formula, case, method, result
"Si(001)-(2×1):H surface, apart from the reacting sites", "reaction SiH3* + H* → SiH2* + H2(g) (elimination from an adsorbed fragment; the group's H leaves with the other site's H, and its Si atom bonds to that site) at neighbouring atoms of two dimers in one row (Ge-SiH3 and Ge-H), 2.36 nm² supercell", r2SCAN+rVV10, Si-Ge internuclear distance across the new bond in the optimized product structure 2.45 Å
bare Ge(100) slab with buckled Ge–Ge dimers in p(2×2) periodicity, "reaction SiH4 → SiH3* + H*, surface cell area 1.28 nm²", r2SCAN+rVV10, "length of the Si-Ge bond created by the reaction, measured in the product 2.37 Å; length of the H-Ge bond created by the reaction, measured in the product 1.54 Å"